Calculated properties

Nb7Fe6 in R-3m by N12 => calculated E_gap 0.0 eV
(110) AcSCl surface in F-43m, 17.2 Å film by HSE06 => ⟨dNN⟩ 2.980 Å, film thickness t from the outermost nuclear positions 15.50 Å, shortest nearest-neighbor distance 2.858 Å
(010) MnFe3Co2 surface in Cmmm, 11.9 Å film by PBEsol+DMFT => largest paramagnetic-state d-shell local moment at long times 2.659 Bohr magnetons, largest unscreened (instantaneous) d-shell local moment 3.075 Bohr magnetons
SrW4O12 in Im-3m by PBEsol => density of electronic states g(E) within roughly 0.4 eV on either side of the Fermi level 0.138 states/eV per atom
BeLa3LuS7 in P63, P dopant on a S site (site 1 of 3), 1 in 14 by HSE06 (remark: doubtful) => net spin magnetisation per cell 1 Bohr magnetons
lead polonide (PbPo) in Fm-3m, (001) surface plane, 6.6 Å film by HSE06 => ionization potential 4.6 eV
Ga2SeS, neutral vacant Ga site (next to 1 Ga, 2 S and 1 Se) in a sheet, 32-atom cell by HISS (remark: doubtful) => ionization potential 6.4 eV
La2YPt2 in P4/mbm, neutral vacant Y site, 30-atom cell, from the pure elements by r2SCAN => formation energy 1.1 eV
(100) LaIr2GeP surface in P4/nmm, 6.2 Å film by MS0 => density of electronic states g(E) within roughly 0.2 eV on either side of the Fermi level 0.612 states/eV per atom
(110) Ru2Co3 surface in Immm, 8.4 Å film by r2SCAN+rVV10 => density of electronic states g(E) within roughly 0.2 eV on either side of the Fermi level 0.755 states/eV per atom, spin polarization around the Fermi energy -25.77 %, maximum local spin moment 2.031 Bohr magnetons
LaTaN2O in Pmc21, (110) surface, 9.9 Å film by HSE06 => ionization potential 6.1 eV
rammelsbergite (nickel diarsenide) in Pnnm by LDA (remark: doubtful: it includes the strain energy of another functional's geometry) => formation energy from the elements -0.3 eV per atom
Rh2PdZn3 in P4/mmm by mTASK => density of electronic states g(E) within roughly 0.4 eV on either side of the Fermi level 0.418 states/eV per atom
NiAgS4 in P2/c by r2SCAN+rVV10 => density of electronic states g(E) within roughly 0.4 eV on either side of the Fermi level 0.560 states/eV per atom
SnGe4SiN8 in I-4, In dopant on a Ge site, 1 in 8 by rVV10 (remark: doubtful: it includes the strain energy of another functional's geometry) => substitutional energy 1.5 eV
NbCrPt14 in P-1 by PBEsol => formation energy from the elements -0.3 eV per atom
Sc2CrO6 in I-42m by PBEsol => lowest photon energy hν with α ≥ 10 μm⁻¹ 2.568 eV, reflectance R at λ = 589 nm 24.35 %, n(589 nm) 2.948, k at 589 nm 0.001, n(193 nm) 2.216, k at 193 nm 1.204
SbVS4 in C2/m, sheet, 1 layer by r2SCAN+rVV10 => total magnetic moment per atom 0.3 Bohr magnetons per atom
Sn4S4Te3Se in Pm by HSE06+D3(BJ) (remark: doubtful: it includes the strain energy of another functional's geometry) => energy of mixing ΔE_mix (reference states: SnSSe and SnSTe, both in space group Pmc21) 8.961 meV atom⁻¹
(110) MgMo4Ir5 surface in P4/mmm, 7.8 Å film by r2SCAN => ⟨dNN⟩ 2.625 Å, film thickness t from the outermost nuclear positions 6.832 Å, shortest nearest-neighbor distance 2.574 Å
BaSrMn2O5 in P4/mmm, neutral O vacancy (site 1 of 2), 36-atom cell, from the pure elements by HSE06 (remark: not the ground state; doubtful: it includes the strain energy of another functional's geometry) => formation energy 3.0 eV
(100) Fr5HF4 surface in I4/m, 9.7 Å film by HSE06 => calculated E_gap 2.9 eV
triclinic CuWO4 in P-1, In substituting for W, 1 in 4 by r2SCAN (remark: not the ground state) => lattice parameter along the a axis 4.647 Å, b lattice parameter 4.935 Å, lattice constant c 5.861 Å, mean dopant–neighbour distance over the 6 closest atoms 2.210 Å, volume change per atom -0.464 %
(001) Rb2K2OBr2 surface in I4/mmm, 8.6 Å film by LDA => electron affinity (EA) 1.0 eV
Mg2MnO3 in C2/m, Li dopant on a Mg site, 1 in 8 by HSE06 (remark: doubtful) => calculated max. energy gap near EF 2.137 eV
tribarium silicate (Ba3SiO5) in I4/mcm, Bi dopant on a Ba site (10-fold site), 1 in 12 by r2SCAN+D3(BJ)-ATM (remark: doubtful: it includes the strain energy of another functional's geometry) => substitutional energy 5.9 eV
(10-10) CoMoAs2 surface in P63/mmc, 14.8 Å film by HSE06 => density of electronic states g(E) within roughly 0.2 eV on either side of the Fermi level 0.431 states/eV per atom
TaWSi in Ima2, (010) surface, 12.0 Å film by r2SCAN+rVV10 (remark: doubtful: it includes the strain energy of another functional's geometry) => surface formation energy 3.5 J m⁻²
SmNi2Si2 in I4/mmm by HSE06 => density of electronic states g(E) within roughly 0.4 eV on either side of the Fermi level 0.575 states/eV per atom, spin polarization around the Fermi energy 60.82 %, maximum local spin moment 5.670 Bohr magnetons
In2CuMnS4 in I-42m, Re dopant on a Mn site, 1 in 4 by PET-OMat-S (machine-learned potential) => substitutional energy 3.0 eV
(010) MgHgS2 surface in Cm, 8.2 Å film by sX-LDA => calculated E_gap 2.4 eV
HfB in Cmcm, (001) surface, 11.2 Å film by HSEsol (remark: doubtful: it includes the strain energy of another functional's geometry) => surface formation energy 3.1 J m⁻²